orthorhombic BaIr2Ga3 [Cmcm]
functional: r²SCAN
density of states within about 0.4 eV of the Fermi energy: 0.401 states/eV per atom

orthorhombic MgPt3 [Cmmm], substitutional Ag on the Pt site (Ag_Pt) (next to 4 Mg and 8 Pt), 4.17% Ag doping
functional: PBEsol
density of states within about 0.4 eV of the Fermi energy: 0.635 states/eV per atom

Ba2SrNBi [P2/m], Si substituting for Bi, 1 in 6
functional: HSE06
calculated E_gap (HOMO-LUMO): 0.000 eV

trigonal Mn2Ga2Se5 [P-3m1]
functional: rVV10
remark: not the ground state
lowest ω_opt(Γ) (< 0 if imaginary): 28.56 cm⁻¹

cubic Cs2KIrH6(110) slab [Fm-3m], 12.4 Å thick
functional: MGGAC
ionization potential: 3.50 eV

cubic neptunium monotelluride (NpTe) [Pm-3m], (110) surface, 10.4 Å thick
functional: PBEsol+SOC
magnetic moment per atom: 2.21 μB per atom

Mg5Rh2Pt [Pbam], neutral Rh-on-Pt antisite, 32-atom cell
functional: r²SCAN
density of states within about 0.4 eV of the Fermi energy: 0.362 states/eV per atom

MgNiP [P4/nmm]
functional: rev-vdW-DF2
density of states within about 0.4 eV of the Fermi energy: 0.540 states/eV per atom

trigonal Y3IrPd2Al3 [P31m], substitutional Au on the Pd site (Au_Pd), substitution level 1/6
functional: PBEsol
remark: doubtful: the average over energy may be far from the value at the Fermi level itself, and can even change the other way
density of states within about 0.4 eV of the Fermi energy: 0.702 states/eV per atom

tetragonal FeCo2Pt(100) slab [I-4m2], 5.4 Å thick
functional: HISS
calculated band-gap energy: 0.00 eV

tetragonal ordered CoGa0.2Al0.8 [P4/mmm]
functional: r²SCAN
density of states within about 0.2 eV of the Fermi energy: 0.442 states/eV per atom
G_Hill: 129.8 GPa
modulus of elasticity (Hill average): 320.0 GPa
second-order elastic constant C11: 331.5 GPa
second-order elastic constant C12: 133.7 GPa
second-order elastic constant C13: 133.6 GPa

tetragonal HfTiMoPd [P4mm]
functional: r²SCAN
density of states within about 0.2 eV of the Fermi energy: 0.641 states/eV per atom
Fermi velocity averaged over the Fermi surface: 3.917 10⁵ m/s

orthorhombic ordered Sn0.25Ge0.75(010) slab [Imm2], slab thickness 13.7 Å, H-passivated
functional: r²SCAN
centre-to-centre vertical distance between the film's highest and lowest atoms other than hydrogen: 11.17 Å
minimum pair distance r_min (H atoms omitted): 2.458 Å

monoclinic ordered Al0.25Ga0.75O [C2]
functional: LDA
remark: doubtful: it includes the strain energy of another functional's geometry
mixing energy relative to GaO and AlO in the Immm structure: -24.71 meV/atom

monoclinic Sb3As5Te6 [Pm]
functional: LDA
remark: doubtful: it relaxed to a cell whose proportions differ from the given one's by over 8%
heat of formation: -0.02 eV/atom

trigonal VSnS3Te [P3m1], neutral missing Sn atom (Va_Sn), supercell size: 24 atoms
functional: rVV10
density of states within about 0.4 eV of the Fermi energy: 0.708 states/eV per atom
spin polarization near the Fermi level: 57.06 %
total spin magnetic moment of the cell: 0.683 Bohr magnetons
maximum site-projected spin moment: 1.101 Bohr magnetons

tetragonal V4GaGe(101) slab [P4/mmm], 11.7 Å thick
functional: r²SCAN
remark: doubtful
density of states within about 0.2 eV of the Fermi energy: 0.705 states/eV per atom
spin polarization near the Fermi level: 13.77 %
maximum site-projected spin moment: 2.264 Bohr magnetons

HfNbTi2O8 [Cmmm], (010) surface, 10.0 Å film
functional: AM05
magnetic moment per atom: 0.06 μB per atom

orthorhombic TaNiGe(010) slab [Pnma], 7.5 Å thick
functional: PET-OMat-S (machine-learned potential)
surface energy: 2.18 J/m²

ZrTa5Mo6 [C2/m], neutral Ta vacancy (site 2 of 3), 24-atom cell, from the pure elements
functional: r²SCAN
formation energy: 4.63 eV

rhombohedral ordered RbAu3Sn0.5Si0.5 [R3m]
functional: PBEsol
cell volume per atom: 24.8 Å3/atom

hexagonal Zr5Sn3C [P63/mcm], substitutional Sb on the Sn site (Sb_Sn), substitution level 1/12
functional: r²SCAN
energy of substitution: -0.48 eV

orthorhombic TiWMoAl9 [Fmm2], neutral missing Al atom (v_Al) (next to 8 Al, 1 Mo, 1 Ti and 2 W), supercell size: 36 atoms
functional: HSE06
density of states within about 0.4 eV of the Fermi energy: 0.182 states/eV per atom

fct CoPt, substitutional Au on the Co site (Au_Co), substitution level 1/16
functional: r²SCAN
remark: doubtful: the cells may be in different spin or electronic states, so their differences needn't come from the stated change
density of states within about 0.4 eV of the Fermi energy: 0.731 states/eV per atom
spin polarization near the Fermi level: -58.22 %